Calculated properties

With HSE06, we obtain for Pd replacing Al (Pd_Al) in aluminum nitride (defect charge 0, electron spin 3/2, point symmetry close to C_3v) a total spin population on the Al atoms of 0.11 electrons, a total spin population on the N atoms of 1.47 electrons and a total spin population on the Pd atoms of 1.43 electrons.